crystal; symmetry; case; functional; remark; result
CoAg2CuIn2; P3m1; -; PBEsol; -; net magnetization 0.13 μB/atom
Zr2CoZn; P4/mmm; using the Ti2CoZn cell parameters; LDA; -; theoretical band gap Eg 0.00 eV
Cu3Sb; P6_3/mmc; -; SG4; -; V/N 14.2 Å^3/atom
AuCu3-type UPb3; Pm-3m; -; PBEsol; not the ground state; "density of states N(E) averaged over approximately EF ± 0.2 eV 2.610 states/eV per atom; mean Fermi velocity ⟨vF⟩ 1.502 10⁵ m/s; spin polarisation of the electronic states near the Fermi level 68.93 %; VRH shear modulus G 12.21 GPa; E_VRH 34.45 GPa; single-crystal elastic constant C11 67.28 GPa"
Zr4Pd4In2BiSb; I-4; +1.5% (001) biaxial strain; HSE06; -; out-of-plane strain normal to (001) -1.408 %
WCr4Mo2; R-3m; -; PBEsol; -; V/N 13.1 Å^3/atom
Hf2PtSe6; R-3; -; r2SCAN+D3(BJ); -; theoretical band gap Eg 0.96 eV
TiTaO4; P21/c; -; M06-SX; -; net magnetization 0.17 μB/atom